{"compound": "theta-Al2O3", "space_group": "C2/m", "system": "(100) surface, 11.6 Å film", "method": "hybrid DFT (HSE06)", "ionization potential [eV]": 8.22}
{"compound": "Al₂GaInO₆", "space_group": "No. 146", "method": "DFT-PBEsol", "transverse elastic wave velocity in the polycrystal [km s⁻¹]": 4.363, "θD^el [K]": 678.0}